crystal & space group & case & functional & remark & result \\
\hline
Ca4SnP & P4/mmm & - & r2SCAN meta-GGA & - & density of states within about 0.4 eV of the Fermi energy 0.355 states/eV per atom \\
CsRbZn2P2 & P-3m1 & (11-20) surface, 4.1 Å film & DFT (PBEsol) & - & ionization potential 2.89 eV \\
FeNi6 & I4/mmm & - & DFT (PBEsol) & - & density of states within about 0.4 eV of the Fermi energy 1.324 states/eV per atom; spin polarization near the Fermi level -55.89 %; max. atomic spin moment m_s 2.552 μB \\
trigonal NaGaSi (sodium gallium silicide) & P3̄m1, trigonal & Mg_Na center, substituted fraction x = 1/18 & DFT (PBEsol) & - & ΔE_sub 0.71 eV \\
hexagonal Mg-Fe-Ga compound Mg₂FeGa₃ & P6₃/mmc, hexagonal & Hᵢ⁰ center, 36-atom cell, chemical potentials of the pure elements & r²SCAN+rVV10 & doubtful: it includes the strain energy of another functional's geometry & formation energy 0.25 eV \\
rhombohedral Sc₃Hf₅N₈ (scandium hafnium nitride) & R3̄m, rhombohedral & V_Hf⁰ center (site 2 of 3), calculated in a cell of 32 atoms & DFT (PBEsol) & - & density of states within about 0.4 eV of the Fermi energy 0.199 states/eV per atom \\
rhombohedral Mn₄GeS₈ & R3̄m, rhombohedral & V_Mn⁰ center (site 1 of 2), calculated in a cell of 26 atoms & r2SCAN meta-GGA & - & density of states within about 0.4 eV of the Fermi energy 0.268 states/eV per atom; spin polarization near the Fermi level 56.49 %; total magnetic moment per cell 21.25 μB; max. atomic spin moment m_s 4.040 μB \\
Pb2Sn2Se3Te & Pmmm & - & HSE06 hybrid DFT & - & computed HOMO-LUMO gap 0.075 eV \\
BaAu2GeTe4 & I222 & (010) surface, 7.9 Å film & HSE06 hybrid DFT & - & computed band gap E_g 1.94 eV \\
cubic Hf-Co-Ni-Ga compound HfCoNiGa & F4̄3m, cubic & (110) face, d_slab = 6.3 Å & r²SCAN+rVV10 & - & work function φ 4.33 eV \\
orthorhombic Ca-Pt-Al compound CaPtAl & Pbcm, orthorhombic & Pt_Al⁰ center, calculated in a cell of 24 atoms & optB88-vdW & - & density of states within about 0.4 eV of the Fermi energy 0.438 states/eV per atom \\
orthorhombic V-Mo-Ni compound VMoNi₁₄ & Imm2, orthorhombic & - & SevenNet-l3i5 (machine-learned potential) & - & v_t (polycrystal) 2.723 km s⁻¹; Debye temperature (elastic) 409.7 K \\
orthorhombic CoCrP₂ (cobalt chromium phosphide) & Pmc2₁, orthorhombic & V_Co⁰ center, 32-atom cell, chemical potentials of the pure elements & r2SCAN meta-GGA & doubtful & formation energy 1.60 eV \\
tetragonal Hf-Au-Cu compound Hf₂Au₃Cu & P4mm, tetragonal & - & PET-MAD-S 1.6 (machine-learned potential) & - & elastic constant C44 44.92 GPa; Hill-averaged Poisson ratio 0.402 \\
orthorhombic NaNiO₂ (sodium nickel oxide) & Pmmn, orthorhombic & (010) face, d_slab = 11.3 Å & PET-OMat-S (machine-learned potential) & - & surface formation energy 0.34 J/m^2 \\
monoclinic Mg-La-Cu-Ga compound MgLaCu₂Ga₂ & C2/m, monoclinic & - & r2SCAN meta-GGA & - & cell length a 7.398 Å; length of lattice vector b 4.271 Å; unit-cell edge length c 7.152 Å \\